First-principles data

Calculations on VSn2S2Se4 in P3m1 (on the lattice of TaSn2S2Se4) with MS-B86bl yield a density of states within about 0.2 eV of the Fermi level of 0.308 states/eV per atom, a spin polarisation near the Fermi level of 68.99 % and a largest spin moment on one atom of 1.597 μB. Calculations on Ca2PdRh in Fm-3m (on the lattice of Ca2PdAu) with DFT-r2SCAN yield a density of states within about 0.2 eV of the Fermi level of 0.402 states/eV per atom, a Drude plasma energy (mean over directions) of 5.098 eV and a resistivity times mean free path, ρλ (mean over directions) of 14.71 10⁻¹⁶ Ω m². With r2SCAN+SOC, we obtain for HfZr2Au in P4/mmm a density of states within about 0.2 eV of the Fermi level of 0.739 states/eV per atom and a mean Fermi velocity of 2.560 10⁵ m/s. Calculations on WRu4Al3 in I4/mmm with DFT-PBEsol yield a density of states within about 0.2 eV of the Fermi level of 0.342 states/eV per atom. With DFT-r2SCAN, we obtain for RbMoTeO6 in P312 (+0.5% uniaxial strain along [0001]) a density of states within about 0.2 eV of the Fermi level of 0.207 states/eV per atom. With DFT-r2SCAN, we obtain for Fe5Ir in C2/m a density of states within about 0.2 eV of the Fermi level of 0.509 states/eV per atom, a spin polarisation near the Fermi level of -20.32 % and a largest spin moment on one atom of 2.949 μB. Calculations on NiAg8 in I4/mmm with r2SCAN+rVV10 yield a density of states within about 0.2 eV of the Fermi level of 0.312 states/eV per atom. With DFT (LDA), we obtain for Si3C2Ge in I-4m2 (+3% biaxial strain in the (100) plane) a density of states within about 0.2 eV of the Fermi level of 0.168 states/eV per atom. With DFT (LDA), we obtain for Ti5GaAl4 in P4/mmm a density of states within about 0.2 eV of the Fermi level of 0.828 states/eV per atom. With rev-vdW-DF2, we obtain for Cs2KAuF6 in Fm-3m (remark: doubtful: a missing or small moment may come from starting with too little spin, or none) a density of states within about 0.2 eV of the Fermi level of 1.042 states/eV per atom. With rVV10, we obtain for Al2C in P-3m1 a density of states within about 0.2 eV of the Fermi level of 0.150 states/eV per atom and a mean Fermi velocity of 7.287 10⁵ m/s. With DFT-HSE06, we obtain for Mn2FeSi in F-43m (remark: not the ground state) a density of states within about 0.2 eV of the Fermi level of 0.500 states/eV per atom, a spin polarisation near the Fermi level of -58.88 % and a largest spin moment on one atom of 4.099 μB. Calculations on Pd2Ag2Zn in I4/mmm with DFT (LDA) yield a density of states within about 0.2 eV of the Fermi level of 0.233 states/eV per atom. With r2SCAN+D3(BJ), we obtain for SrMgZnAl2 in I-4m2 a density of states within about 0.2 eV of the Fermi level of 0.417 states/eV per atom. With WC, we obtain for CoN (cobalt mononitride) in F-43m (at 3 GPa) a density of states within about 0.2 eV of the Fermi level of 0.713 states/eV per atom and a mean Fermi velocity of 5.013 10⁵ m/s. With DFT-PBEsol, we obtain for Zr3Zn in I4/mmm a density of states within about 0.2 eV of the Fermi level of 0.691 states/eV per atom, a mean Fermi velocity of 3.305 10⁵ m/s, a Drude plasma energy (mean over directions) of 3.209 eV, a Drude plasma energy (in the basal plane) of 3.331 eV, a Drude plasma energy (along c) of 2.951 eV and a resistivity times mean free path, ρλ (mean over directions) of 20.37 10⁻¹⁶ Ω m². With optB88-vdW, we obtain for Ga3AsN2 in I-4m2 a density of states within about 0.2 eV of the Fermi level of 0.108 states/eV per atom. Calculations on Mg4LaZn in P4/mmm with DFT-PBEsol (remark: doubtful) yield a density of states within about 0.2 eV of the Fermi level of 0.491 states/eV per atom. With WC, we obtain for LaYCuZn in P4mm (on the lattice of LaYAuZn) a density of states within about 0.2 eV of the Fermi level of 0.999 states/eV per atom and a mean Fermi velocity of 2.932 10⁵ m/s. Calculations on ScCuGa2 in R-3m with DFT-HSE06 yield a density of states within about 0.2 eV of the Fermi level of 0.297 states/eV per atom and a mean Fermi velocity of 8.193 10⁵ m/s. Calculations on TiAgAl2 in P-6m2 with DFT-r2SCAN yield a density of states within about 0.2 eV of the Fermi level of 0.434 states/eV per atom, a mean Fermi velocity of 4.080 10⁵ m/s, a shear modulus (Hill average) of 66.85 GPa, a Young's modulus (Hill average) of 168.0 GPa, an elastic constant C11 of 191.5 GPa and an elastic constant C12 of 74.63 GPa. With HISS+SOC, we obtain for La4BiAsSb2 in P2/m a density of states within about 0.2 eV of the Fermi level of 0.070 states/eV per atom. With r2SCAN+rVV10+SOC, we obtain for CrGa2S4 in P-3m1 (-1.5% biaxial strain in the (0001) plane) a density of states within about 0.2 eV of the Fermi level of 0.501 states/eV per atom, a largest spin moment on one atom of 3.606 μB and a largest orbital moment on one atom, in size of 0.017 μB. With DFT-HSE06, we obtain for ZrIrGe in P-6m2 a density of states within about 0.2 eV of the Fermi level of 0.562 states/eV per atom, a mean Fermi velocity of 4.954 10⁵ m/s, a shear modulus (Hill average) of 95.83 GPa, a Young's modulus (Hill average) of 247.9 GPa, an elastic constant C11 of 384.7 GPa and an elastic constant C12 of 187.5 GPa.